DFT results

r2SCAN predicts that F on O's site next to S on O's site in monoclinic HfO2 in P21/c (charge -1, on the O site with 3 Hf at 2.04 to 2.14 Å) (remark: such values missed their lab check, which had only other elements; the frozen core may make Hf's shifts 10 to 20% too large) has an initial-state Hf 4f binding-energy shift from the perfect crystal (one atom 1.8 Å from the defect's centre) of -0.73 eV, an initial-state Hf 4f binding-energy shift from the perfect crystal (one atom 2.9 Å from the defect's centre, the lower in value of 2 sorts there) of -0.33 eV, an initial-state Hf 4f binding-energy shift from the perfect crystal (one atom 2.9 Å from the defect's centre, the higher in value of 2 sorts there) of 0.21 eV, an initial-state Hf 4f binding-energy shift from the perfect crystal (one atom 3.1 Å from the defect's centre) of -0.25 eV, an initial-state Hf 4f binding-energy shift from the perfect crystal (one atom 3.2 Å from the defect's centre, the lower in value of 2 sorts there) of -0.15 eV and an initial-state Hf 4f binding-energy shift from the perfect crystal (one atom 3.2 Å from the defect's centre, the higher in value of 2 sorts there) of 0.18 eV.